{"formula": "two-quintuple-layer α-In2Se3 slab (tetrahedral sides away from the van der Waals gap) during interlayer slip from AbBcA-BaCcB to AbBcA-CbAaC", "case": "out-of-plane pressure of 2 GPa, stacking labeled bottom to top, anions in uppercase", "xc": "r2SCAN+rVV10", "remark": "not checked against measurements; a layer's own planes slip at some shifts, so it may keep its form only by symmetry", "fixed lattice constant (a = a_monolayer) [Å]": 4.028, "change in the potential step ΔV = V(vacuum above) − V(vacuum below) [mV]": -69.0, "out-of-plane 2D switchable polarisation (magnitude of ΔP_z/2) [pC/m]": 0.306}
{"formula": "AbA-BcB-CbC-stacked 3-layer MoSe2", "case": "stacking sequence read from the bottom up, capital letters denote anions", "xc": "optB86b-vdW", "remark": "not checked against measurements", "fixed lattice constant (a = a_monolayer) [Å]": 3.291, "interlayer binding energy per van der Waals gap [meV Å⁻²]": 25.14, "Δφ (electrostatic potential in vacuum, above minus below) [mV]": -52.4, "perpendicular 2D polarization P_⊥ (positive from bottom to top) [pC/m]": -0.464}
{"formula": "a bilayer of PtSSe (S-Pt-Se from the bottom) on H-MoTe2 sliding from AbA BaC to AbA CbA stacking", "case": "sites lettered from the bottom, anions in capitals, strained to a common lattice", "xc": "LDA", "remark": "not checked against measurements", "lattice parameter a [Å]": 3.526, "change in the potential step ΔV = V(vacuum above) − V(vacuum below) [mV]": -183.9, "out-of-plane 2D switchable polarisation (magnitude of ΔP_z/2) [pC/m]": 0.814, "sliding barrier (out of AbA CbA stacking) [meV per unit cell]": 33.63, "sliding barrier per area (out of AbA CbA stacking) [meV/Å²]": 3.123, "sliding energy barrier from AbA BaC stacking [meV per unit cell]": 29.39}
{"formula": "1L-MoS2/1L-WS2/1L-MoS2 (AbA CaC AbA)", "case": "site order bottom to top, uppercase = anion, coherently strained layers", "xc": "optB86b-vdW", "remark": "not checked against measurements", "lattice parameter a [Å]": 3.164, "interlayer binding energy per van der Waals gap [meV Å⁻²]": 25.06, "Δφ (electrostatic potential in vacuum, above minus below) [mV]": 0.0, "perpendicular 2D polarization P_⊥ (positive from bottom to top) [pC/m]": 0.000}
{"formula": "5-layer stack of WSe2 in AbA CaC AbA BaB AcA stacking", "case": "stacking sequence read from the bottom up, capital letters denote anions", "xc": "LDA", "remark": "not checked against measurements", "fixed lattice constant (a = a_monolayer) [Å]": 3.252, "Δφ (electrostatic potential in vacuum, above minus below) [mV]": -65.4, "perpendicular 2D polarization P_⊥ (positive from bottom to top) [pC/m]": -0.579}
{"formula": "5-layer stack of MoS2 in AbA CaC AbA BaB AbA stacking", "case": "stacking sequence read from the bottom up, capital letters denote anions", "xc": "LDA", "remark": "not checked against measurements", "fixed lattice constant (a = a_monolayer) [Å]": 3.120, "Δφ (electrostatic potential in vacuum, above minus below) [mV]": 0.6, "perpendicular 2D polarization P_⊥ (positive from bottom to top) [pC/m]": 0.005}
{"formula": "5-layer stack of WS2 in AbA BaB AcA CaC AcA stacking", "case": "stacking sequence read from the bottom up, capital letters denote anions", "xc": "LDA", "remark": "not checked against measurements", "fixed lattice constant (a = a_monolayer) [Å]": 3.131, "Δφ (electrostatic potential in vacuum, above minus below) [mV]": -79.0, "perpendicular 2D polarization P_⊥ (positive from bottom to top) [pC/m]": -0.699}
{"formula": "a parallel bilayer of MoSe2 on WSe2 sliding from AbA BcB to AbA CaC stacking", "case": "sites lettered from the bottom, anions in capitals, strained to a common lattice", "xc": "rev-vdW-DF2", "remark": "not checked against measurements", "lattice parameter a [Å]": 3.296, "change in the potential step ΔV = V(vacuum above) − V(vacuum below) [mV]": 107.2, "out-of-plane 2D switchable polarisation (magnitude of ΔP_z/2) [pC/m]": 0.474}
{"formula": "3-layer stack of GaSe in AbbA CaaC AbbA stacking", "case": "stacking sequence read from the bottom up, capital letters denote anions", "xc": "LDA", "remark": "not checked against measurements", "fixed lattice constant (a = a_monolayer) [Å]": 3.706, "Δφ (electrostatic potential in vacuum, above minus below) [mV]": 0.0, "perpendicular 2D polarization P_⊥ (positive from bottom to top) [pC/m]": 0.000}
{"formula": "R-stacked bilayer BN switching from Ab Bc to Ab Ca stacking by interlayer sliding", "case": "out-of-plane pressure of 0.5 GPa, stacking labeled bottom to top, anions in uppercase", "xc": "LDA", "remark": "not checked against measurements", "fixed lattice constant (a = a_monolayer) [Å]": 2.489, "change in the potential step ΔV = V(vacuum above) − V(vacuum below) [mV]": -341.1, "out-of-plane 2D switchable polarisation (magnitude of ΔP_z/2) [pC/m]": 1.510, "energy barrier to lateral sliding of the layers [meV per unit cell]": 5.44, "interlayer sliding barrier per unit area [meV Å⁻²]": 1.014, "peak shear stress between the layers [MPa]": 351}
{"formula": "antiparallel HfS2 homobilayer switching from AbC AcB to AbC BaC stacking by interlayer sliding", "case": "ε_biaxial = +2%, registry given bottom first, anions in caps", "xc": "r2SCAN+rVV10", "remark": "not checked against measurements", "in-plane lattice constant held at that of the equally strained single layer [Å]": 3.700, "change in the potential step ΔV = V(vacuum above) − V(vacuum below) [mV]": -31.0, "out-of-plane 2D switchable polarisation (magnitude of ΔP_z/2) [pC/m]": 0.137, "interlayer BE [meV Å⁻²]": 15.57, "energy barrier to lateral sliding of the layers [meV per unit cell]": 12.45, "interlayer sliding barrier per unit area [meV Å⁻²]": 1.050}
{"formula": "a stack of α-In2Se3-type In2S3 (fourfold side down), α-In2Se3-type In2S3 (fourfold side down) and α-In2Se3-type In2S3 (fourfold side up) (bottom to top) in AbBcA BaAcB AcBbA stacking", "case": "sites lettered from the bottom, anions in capitals", "xc": "rev-vdW-DF2", "remark": "not checked against measurements", "fixed lattice constant (a = a_monolayer) [Å]": 3.891}
{"formula": "3-layer stack of GaS in AbbA BccB AbbA stacking", "case": "stacking sequence read from the bottom up, capital letters denote anions", "xc": "LDA", "remark": "not checked against measurements", "fixed lattice constant (a = a_monolayer) [Å]": 3.532, "Δφ (electrostatic potential in vacuum, above minus below) [mV]": 0.0, "perpendicular 2D polarization P_⊥ (positive from bottom to top) [pC/m]": 0.000}
{"formula": "antiparallel ZrSe2 homobilayer switching from AbC AcB to AbC BaC stacking by interlayer sliding", "case": "out-of-plane pressure of 1 GPa, stacking labeled bottom to top, anions in uppercase", "xc": "r2SCAN+rVV10", "remark": "not checked against measurements", "fixed lattice constant (a = a_monolayer) [Å]": 3.791, "change in the potential step ΔV = V(vacuum above) − V(vacuum below) [mV]": -147.2, "out-of-plane 2D switchable polarisation (magnitude of ΔP_z/2) [pC/m]": 0.652, "energy barrier to lateral sliding of the layers [meV per unit cell]": 19.34, "interlayer sliding barrier per unit area [meV Å⁻²]": 1.553, "peak shear stress between the layers [MPa]": 355}
{"formula": "3-layer stack of WSi2N4 in AbBcBbA BcCaCcB AbBcBbA stacking", "case": "stacking sequence read from the bottom up, capital letters denote anions", "xc": "rev-vdW-DF2", "remark": "not checked against measurements", "fixed lattice constant (a = a_monolayer) [Å]": 2.909, "interlayer binding energy per van der Waals gap [meV Å⁻²]": 23.54, "Δφ (electrostatic potential in vacuum, above minus below) [mV]": 0.0, "perpendicular 2D polarization P_⊥ (positive from bottom to top) [pC/m]": 0.000}
{"formula": "two-layer H-MoTe2 slab in parallel orientation shearing from AbA-BcB to AbA-CaC stacking order", "case": "stacking sequence read from the bottom up, capital letters denote anions", "xc": "r2SCAN+rVV10", "fixed lattice constant (a = a_monolayer) [Å]": 3.536}
{"formula": "4-layer stack of InSe in AbbA BccB CbbC AccA stacking", "case": "stacking sequence read from the bottom up, capital letters denote anions", "xc": "LDA", "remark": "not checked against measurements", "fixed lattice constant (a = a_monolayer) [Å]": 3.951, "Δφ (electrostatic potential in vacuum, above minus below) [mV]": 0.0, "perpendicular 2D polarization P_⊥ (positive from bottom to top) [pC/m]": 0.000}
{"formula": "bilayer of WSSe (Se-W-S from the bottom) on MoSSe (Se-Mo-S from the bottom) sliding from AbA BaB to AbA CbC stacking", "case": "site order bottom to top, uppercase = anion, coherently strained layers", "xc": "rev-vdW-DF2", "remark": "not checked against measurements", "lattice parameter a [Å]": 3.231, "change in the potential step ΔV = V(vacuum above) − V(vacuum below) [mV]": 18.3, "out-of-plane 2D switchable polarisation (magnitude of ΔP_z/2) [pC/m]": 0.081}
{"formula": "parallel bilayer of PtSe2 sliding from AbC AbC to AbC BcA stacking", "case": "stacking sequence read from the bottom up, capital letters denote anions", "xc": "r2SCAN+rVV10", "fixed lattice constant (a = a_monolayer) [Å]": 3.687}
{"formula": "an antiparallel bilayer of SnSe2 sliding from AbC AcB to AbC BaC stacking", "case": "sites lettered from the bottom, anions in capitals", "xc": "LDA", "remark": "not checked against measurements", "fixed lattice constant (a = a_monolayer) [Å]": 3.771, "change in the potential step ΔV = V(vacuum above) − V(vacuum below) [mV]": -77.8, "out-of-plane 2D switchable polarisation (magnitude of ΔP_z/2) [pC/m]": 0.344, "energy barrier to lateral sliding of the layers [meV per unit cell]": 31.92, "interlayer sliding barrier per unit area [meV Å⁻²]": 2.592, "peak shear stress between the layers [MPa]": 601}
{"formula": "bilayer of H-MoSTe (S-Mo-Te from the bottom) on WSe2 sliding from AbA BcB to AbA CaC stacking", "case": "site order bottom to top, uppercase = anion, coherently strained layers", "xc": "rev-vdW-DF2", "remark": "not checked against measurements", "lattice parameter a [Å]": 3.319, "change in the potential step ΔV = V(vacuum above) − V(vacuum below) [mV]": 149.1, "out-of-plane 2D switchable polarisation (magnitude of ΔP_z/2) [pC/m]": 0.660}
{"formula": "an antiparallel bilayer of GaS on H-MoTe2 sliding from AbA BaaB to AbA CbbC stacking", "case": "sites lettered from the bottom, anions in capitals, strained to a common lattice", "xc": "rev-vdW-DF2", "remark": "not checked against measurements", "lattice parameter a [Å]": 3.561, "change in the potential step ΔV = V(vacuum above) − V(vacuum below) [mV]": 4.5, "out-of-plane 2D switchable polarisation (magnitude of ΔP_z/2) [pC/m]": 0.020}
{"formula": "a bilayer of WSSe (S-W-Se from the bottom) sliding from AbA BcB to AbA CaC stacking", "case": "sites lettered from the bottom, anions in capitals", "xc": "optB86b-vdW", "remark": "not checked against measurements", "fixed lattice constant (a = a_monolayer) [Å]": 3.232, "change in the potential step ΔV = V(vacuum above) − V(vacuum below) [mV]": 111.1, "out-of-plane 2D switchable polarisation (magnitude of ΔP_z/2) [pC/m]": 0.492}